Calculated properties

| crystal | space group | system | method | remark | result |
|---|---|---|---|---|---|
| a-Al2O3/β-Ga2O3(-201) | - | O atom (bonded to 3 Ga at 1.86 to 1.96 Å; 3.0 Å from the defect's centre; 3.1 Å into the β-Ga2O3 from the interface) at an O vacancy (charge 0; 3.1 Å into the β-Ga2O3 from the interface) in a stack | HSE06 ΔSCF | atoms' shifts narrowly missed their lab check; one small model of the interface; the glass has partly ordered | core-level O 1s binding-energy shift (relative to the mean line inside the β-Ga2O3 without the defect) -0.28 eV |
| NbAl3 | I4/mmm | D022 structure, in compression along [100], other stresses relaxed | r2SCAN meta-GGA | - | transverse strain (along [010], at 0.8% compressive strain) 0.3 %; transverse strain (along [010], at 2% compressive strain) 0.7 %; transverse strain (along [010], at 4% compressive strain) 1.5 %; transverse strain (along [010], at 6% compressive strain) 2.4 %; transverse strain (along [010], at 8% compressive strain) 3.3 %; transverse strain (along [010], at 10% compressive strain) 4.5 % |
| C2H5 on acac-precovered Ru(0001) (2.5 acac/nm²) | - | 1.59 nm² cell, acac: acetylacetonate | rev-vdW-DF2 | this method missed its lab check on clean surfaces | formation energy (against CH4(g) and H2(g)) 1.13 eV |
| C | Fd-3m | B on C's site next to Be on C's site, charge 0, spin 1/2, about Cs symmetry, nucleus: B with 3 C at 1.53 to 1.54 Å and 1 Be at 2.03 Å, part of the defect, 2.82 Å from the atom with the most spin | PBEsol on HSE06 geometries | probably depends on the cell's size | isotropic ¹¹B hyperfine coupling a -1.95 MHz; axial ¹¹B hyperfine coupling b (A∥ = a + 2b) 1.40 MHz; quadrupole coupling eQVzz/h of ¹¹B 4.52 MHz; net spin on the atom (in its Voronoi cell) 0.006 electrons |
| ZnF2(110) with one added ZnF2 unit | - | ligand transfer F* + AlCl(CH3)2 → Cl* + AlF(CH3)2, which hands Cl to the added Zn atom (originally bonded to 5 F), 1.65 nm² cell | HSE06-D3(BJ)//r2SCAN+rVV10 | r2SCAN+rVV10 missed its lab check on barriers; a higher saddle may lie on the way | activation barrier (from the adsorbed state) 0.35 eV; transition-state energy (relative to the separated reactants) -2.04 eV; reverse barrier (from the adsorbed products) 0.43 eV |
| polar orthorhombic (Pca21) Hf0.5Zr0.5O2 with Y on 12.5% of the cation sites and Mo on 6.25% of the cation sites | - | zero pressure, single Hf13Zr13Y4Mo2O64 SQS realization, uniform (no nucleation or domain walls) switching via Pbcm with through-plane O displacement past the cations | HSE06 on r2SCAN+rVV10 geometries | not checked against measurements | switching barrier 199.7 meV per formula unit |
| amorphous indium-zinc oxide (1:3 In:Zn) | - | In atom (bonded to 5 O; 3.29 Å from the defect) at an O vacancy with one H 2.4 Å away (charge -1; as H on metal; the missing O was bonded to 1 In and 3 Zn; the metals nearest to the vacant site are In at 1.7 Å, Zn at 1.8 Å, Zn at 2.0 Å, Zn at 2.3 Å and In at 3.3 Å) | HSE06 on r2SCAN geometries | such values missed their lab check, which had only other elements; a learned potential made the glass; it may ionize in a larger cell; metals trap two of the electrons, and in HSE06 such forms are almost never as stable as charge +1 | quadrupole coupling C_Q of ¹¹⁵In 338 MHz |
| acac adsorbed on Rh(100) | - | acac: acetylacetonate | optB88-vdW//rev-vdW-DF2 | the same calculation in rev-vdW-DF2 missed its lab check | formation energy (against CH4(g), H2O(g) and H2(g)) 3.61 eV |
| amorphous indium-gallium oxide (1:2 In:Ga) | - | mean spectrum of 8 random O atoms, quenched sample no. 3, free of defects, convolved with a 1 eV broadening function, energies calibrated on the observed peak of ZnO | r2SCAN with a full core hole | not checked against measurements; a learned potential made the glass | peak cross-section of the O K-edge absorption (1st of 2 peaks) 0.86 Mb; peak cross-section of the O K-edge absorption (2nd of 2 peaks) 0.82 Mb |
| CuCl(110) | - | reaction Cu* + Cl* + 2 N2H4(g) → Cu vacancy + CuCl(N2H4)2(g) at a top Cu atom (originally bonded to 3 Cl), 1.60 nm² cell | RPBE//r2SCAN+rVV10 | not checked against measurements; the whole slab distorted, so it may not be the real surface | overall reaction energy per atom removed -0.19 eV |
| gaseous Hf(vinyl)4 | - | name: tetravinylhafnium | binary-encounter-Bethe (BEB) theory on G0W0 levels//ωB97X-D3(BJ) | not checked against measurements | electron-impact ionization rate coefficient (Maxwellian electrons, kT = 2 eV) 1e-15 m³/s; electron-impact ionization rate coefficient (Maxwellian electrons, kT = 3 eV) 7.5e-15 m³/s; electron-impact ionization rate coefficient (Maxwellian electrons, kT = 5 eV) 4.4e-14 m³/s; electron-impact ionization rate coefficient (Maxwellian electrons, kT = 10 eV) 2.1e-13 m³/s |
| amorphous Ga-Zn oxide (Ga:Zn = 2:1) | - | Ga atom (bonded to 5 O; 3.98 Å from the defect) at an O vacancy (charge +2; the missing O was bonded to 3 Ga; nearest metals Ga at 2.5 Å, Ga at 3.3 Å, Zn at 3.3 Å, Zn at 3.4 Å and Ga at 3.5 Å) | r2SCAN meta-GGA | such values missed their lab check; a learned potential made the glass; includes a lasting rearrangement of the glass | quadrupole coupling C_Q of ⁷¹Ga 20.9 MHz; field-gradient asymmetry η 0.38 |